compound  space group  case  method  remark  result
TaB2  P6/mmm  Sn on B's site  r²SCAN  not checked against measurements; the ideal crystal is unstable in this method  defect formation energy of dissolved Sn, chemical potentials fixed by bulk Sn and bulk B 9.30 eV
cubic elemental tantalum (Ta)  Im3̄m  P at a vacancy trap site, phosphorus uptake from PH₃ with H₂ evolution, at a site bordered by 14 Ta, counting the cost of creating the vacancy  r²SCAN  not checked against measurements  solution energy without ZPE correction -0.57 eV; ZPE-corrected solution energy -0.79 eV
cubic cobalt disilicide (CoSi₂)  Fm3̄m  bound H–vacancy pair, with the vacancy on the Si site,, 1 Si and 2 Co around the H atom, energy to form the vacancy counted, H₂ gas as the H source, removed Si placed in a pure Si reservoir  r²SCAN  not checked against measurements  solution energy without ZPE correction 2.33 eV; ZPE-corrected solution energy 2.36 eV
trigonal ditantalum carbide (Ta₂C)  P3̄m1  Fᵢ defect, most stable position, F coordination: 4 Ta, F source: F₂(g)  r2SCAN+rVV10 on rescaled r2SCAN geometries  not checked against measurements  solution energy without ZPE correction -1.06 eV; heat of solution with the ZPE correction calculated in r2SCAN -0.99 eV
trigonal Ni₂Al₃  P3̄m1  Co_{Ni} defect  PBEsol on r2SCAN geometries  not checked against measurements  defect formation energy of dissolved Co, chemical potentials fixed by bulk Co and bulk Ni 0.34 eV
trigonal tungsten hemicarbide (W₂C)  P3̄1m  Irᵢ defect  RPBE on r2SCAN geometries  not checked against measurements  solution energy of Ir relative to bulk Ir 4.85 eV
hexagonal zirconium boride (ZrB₂)  P6/mmm  Mg_{Zr} defect  r²SCAN  not checked against measurements; may not be converged with the cell's size  defect formation energy of dissolved Mg, chemical potentials fixed by bulk Mg and bulk Zr 2.71 eV
amorphous phase of Ta₂O₅  -  one Kr atom, at the minimum-energy site of one simulation cell, centre 2.49 Å from the closest atom of the guest-free glass, closest contact Kr···O = 2.79 Å  r2SCAN+rVV10  not checked against measurements; a learned potential made the glass  solution energy E_sol (gas-phase reference, negative = bound) 0.52 eV; solution-energy zero-point correction ΔE_ZPE 0.02 eV